Calculated properties

At the TASK level, LiNbO3-type ZnGeO3 (R3c, #161) (biaxial ε∥ = -1.6%, (11-20) plane) shows a theoretical energy band gap of 3.30 eV.
According to HSE06+D3(BJ), NbTiMoS6 (P3m1) has a theoretical energy band gap of 0.00 eV.
At the r2SCAN level, HgCd3S4 (Amm2, #38) shows a strong-absorption onset (α = 10 μm⁻¹) of 2.597 eV, an optical reflectivity at a wavelength of 589 nm of 19.75 %, a refractive index at a wavelength of 589 nm of 2.567, an optical extinction coefficient at a wavelength of 589 nm of 0.268, a refractive index at a wavelength of 193 nm of 2.162 and an optical extinction coefficient at a wavelength of 193 nm of 1.157.
At the mBEEF level, Ta2AlYO8 (I-4, #82) (remark: doubtful: it includes the strain energy of another functional's geometry) shows a formation energy of -3.22 eV/atom.
At the PET-MAD-S 1.6+D3(BJ) (machine-learned potential) level, CuLi3Cl4 (R3m, #160) shows a Hill shear modulus of 9.68 GPa, a polycrystalline Young's modulus (Hill) of 26.47 GPa, a C11 of 51.05 GPa, a C12 of 27.89 GPa, a C13 of 22.41 GPa and a C33 of 51.72 GPa.
At the PET-OMat-S (machine-learned potential) level, VCo2Si2 (I4/mmm, #139) shows a Hill shear modulus of 61.17 GPa, a polycrystalline Young's modulus (Hill) of 165.5 GPa, a C11 of 254.9 GPa, a C12 of 167.7 GPa, a C13 of 132.2 GPa and a C33 of 315.9 GPa.
At the PET-OMat-S (machine-learned potential) level, Ni4Zr3Ti (Pmmm, #47) shows a Hill shear modulus of 14.14 GPa, a polycrystalline Young's modulus (Hill) of 40.97 GPa, a Poisson's ratio (Hill) of 0.448, a speed of sound (longitudinal, polycrystalline) of 4.545 km/s, a speed of sound (shear waves, polycrystal) of 1.391 km/s and a θD from the mean sound velocity of 188.1 K.
At the PBEsol+SOC level, IrCsF6 (R-3m, #166) (uniaxial [0001] strain of +0.75%) shows a max. atomic spin moment ms of 0.691 μB and a max. abs. orbital moment on a single atom of 0.267 μB.
At the PBEsol level, InAu3Mg4 (P4/mmm, #123) shows a density of states N(E) averaged over approximately EF ± 0.2 eV of 0.301 states/eV per atom.
According to LDA+SOC, TaVMoGa4 (I-4m2) has a V/N of 14.5 A^3/atom.
According to MACE-MPA-0 (machine-learned potential), Sn2CoFe4 (R-3m, #166) has a C44 of 43.42 GPa, a Poisson's ratio (Hill) of 0.343, a speed of sound (longitudinal, polycrystalline) of 4.859 km/s, a speed of sound (shear waves, polycrystal) of 2.375 km/s and a θD from the mean sound velocity of 330.1 K.
According to HSE06, Cu6LuN8 (Fm-3m, #225) (keeping the LuCu6O8 lattice) has a theoretical energy band gap of 0.00 eV.
At the r2SCAN level, Ni2SiO4 (Fd-3m, #227) (+3% biaxial (001) strain at constant perpendicular cell length) shows a magnetic moment of 0.57 μB per atom.
According to PBEsol, Pd6AuCu2Sn3 (Pmmm) (-0.75% biaxial strain in the (010) plane) has a frequency of the lowest Γ-point optical mode (negative values denote imaginary frequencies) of 58.44 cm⁻¹.
According to r2SCAN, ZnNi5Fe2 (I4/mmm, #139) has a density of states N(E) averaged over approximately EF ± 0.2 eV of 0.678 states/eV per atom, a spin polarization around the Fermi energy of -51.92 % and a max. atomic spin moment ms of 2.966 μB.
According to PBEsol, MnCaCl6 (R-3, #148) has a B0 of 25 GPa.